Computed values

According to DFT-PBEsol, CsLi2RhCl6 (R-3, no. 148) has a lowest zone-center optical phonon frequency (negative if imaginary) of 37.70 cm-1, a direction-averaged optical dielectric constant of 3.120, a n_∞ (orientational average) of 1.766 and a birefringence (n_e − n_o) of -0.167.
According to PET-OMat-S (machine-learned potential), Hg2Cd3S4Se (R3m, no. 160) has a lowest zone-center optical phonon frequency (negative if imaginary) of 22.76 cm-1.